Simulation summary

When a-Al2O3 with a crystalline Ta3ZrN4 overlayer is calculated with r²SCAN (remark: a learned potential made the glass; this method failed its lab check), the effective work function of the metal on the dielectric is 4.441 eV. We ran r²SCAN on Be on amorphous SiO2 (remark: a learned potential made the glass) and found that its effective work function of the metal on the dielectric is 3.776 eV and its metal work function after separation from the dielectric is 4.363 eV. We ran r²SCAN on a-ZrO2 with a crystalline NbRu overlayer, with 4.5 interfacial O atoms per nm² (remark: a learned potential made the glass; this method failed its lab check) and found that its effective work function of the metal on the dielectric is 4.228 eV. We ran r²SCAN on a-ZrO2 with a crystalline Hf3TiN4 overlayer, with 4.5 interfacial O atoms per nm² (remark: a learned potential made the glass; this method failed its lab check) and found that its effective work function of the metal on the dielectric is 3.919 eV. When crystalline HfW on amorphous Al2O3 with 2 O/nm² between them is calculated with r²SCAN (remark: a learned potential made the glass; this method failed its lab check), the effective work function of the metal on the dielectric is 3.862 eV. When a-Al2O3 with an AuSn overlayer is calculated with r²SCAN (remark: a learned potential made the glass; this method failed a lab check: effective work function on HfO₂), the effective work function of the metal on the dielectric is 4.236 eV. When largely disordered Al3Ta on amorphous HfO2 with 7 O/nm² between them is calculated with r²SCAN (remark: a learned potential made the glass; this method failed its lab check), the effective work function of the metal on the dielectric is 3.461 eV. When a-ZrO2 with a crystalline V3ZrC4 overlayer is calculated with r²SCAN (remark: a learned potential made the glass; this method failed its lab check), the effective work function of the metal on the dielectric is 4.394 eV.